Calculated properties

When Ge₄Y₅ (space group No. 12) is calculated with r2SCAN, the mean distance from Ge to its nearest neighbour is 2.685 Å.